- BaOSb₂Sr₃ (I4mm, No. 107), temperature: 600 K: r2SCAN+rVV10 lattice thermal conductivity 1.3 W/(m K), isotopically pure lattice thermal conductivity 1.3 W/(m K), lattice thermal conductivity in 100 nm grains 1.1 W/(m K), lattice thermal diffusivity 1.0 mm²/s, isochoric heat capacity 1.30 MJ/(m³ K), heat capacity weighted anharmonic linewidth percent of frequency 5.4
- F₂O₆P₂Sn (P-3, No. 147), temperature: 600 K: r2SCAN+rVV10 lattice thermal conductivity (a) 3.2 W/(m K), lattice thermal conductivity (b) 3.2 W/(m K)
- ScIn(AsO4)2 (I-4m2), at 300 K: r²SCAN lattice thermal conductivity (a) 6.3 W/(m K), lattice thermal conductivity (b) 6.3 W/(m K), lattice thermal conductivity (c) 7.4 W/(m K)
- CrFO₃Se (P-1, No. 2), temperature: 300 K: r2SCAN+U lattice thermal conductivity (a) 8.6 W/(m K), lattice thermal conductivity (b) 9.0 W/(m K), lattice thermal conductivity (c) 9.3 W/(m K)
- K2Mn3Te4 (Ibam), at 300 K: r2SCAN+rVV10 lattice thermal conductivity (a) 0.93 W/(m K), lattice thermal conductivity (b) 0.96 W/(m K), lattice thermal conductivity (c) 0.61 W/(m K)
- GaVO4 (Cmcm), at 300 K: r²SCAN lattice thermal conductivity (a) 15 W/(m K), lattice thermal conductivity (b) 12 W/(m K), lattice thermal conductivity (c) 11 W/(m K)
- HoRbSe₂ (R-3m, No. 166), temperature: 300 K: r2SCAN+rVV10 lattice thermal conductivity 3.4 W/(m K), isotopically pure lattice thermal conductivity 3.5 W/(m K), lattice thermal conductivity in 100 nm grains 2.6 W/(m K), lattice thermal diffusivity 2.5 mm²/s, isochoric heat capacity 1.36 MJ/(m³ K), heat capacity weighted anharmonic linewidth percent of frequency 1.2
- TcO2 (P21/c), at 600 K: r²SCAN lattice thermal conductivity 13 W/(m K), isotopically pure lattice thermal conductivity 13 W/(m K), lattice thermal conductivity in 100 nm grains 9.2 W/(m K), lattice thermal diffusivity 3.8 mm²/s, isochoric heat capacity 3.50 MJ/(m³ K), heat capacity weighted anharmonic linewidth percent of frequency 1.7
- Tb7CoI12 (R-3), at 600 K: r2SCAN+rVV10 lattice thermal conductivity (a) 0.37 W/(m K), lattice thermal conductivity (b) 0.37 W/(m K), lattice thermal conductivity (c) 0.39 W/(m K)
- AlN (R3m), at 300 K: r²SCAN lattice thermal conductivity (a) 250 W/(m K), lattice thermal conductivity (b) 250 W/(m K), lattice thermal conductivity (c) 190 W/(m K) [measured: AlN (hexagonal, P63mc): thermal conductivity = 285 W/(m K); AlN (phase not stated): thermal conductivity = 180 W/(m K) (ceramic, sintered with 8% Y2O3, yttrium aluminate second phase)]
- MgGaAlO4 (P4122), at 300 K: r²SCAN lattice thermal conductivity (a) 39 W/(m K), lattice thermal conductivity (b) 39 W/(m K), lattice thermal conductivity (c) 40 W/(m K)
- C₁₄H₁₂Co₃N₂O₁₂ (P-1, No. 2), temperature: 300 K: r2SCAN+rVV10 lattice thermal conductivity (a) 2.7 W/(m K), lattice thermal conductivity (b) 2.5 W/(m K), lattice thermal conductivity (c) 3.1 W/(m K)